First-principles data

- a bilayer of GaSe-type GaInS2 (S-Ga-In-S from the bottom) on SnS2 in AbC CaaC stacking, sites lettered from the bottom, anions in capitals, strained to a common lattice: rev-vdW-DF2 (remark: not checked against measurements) energy relative to AbC AbbA stacking 79.30 meV per unit cell, vertical separation between the closest atomic planes of neighboring layers 3.713 Å, change in electrostatic potential from the bottom vacuum to the top vacuum -334.2 mV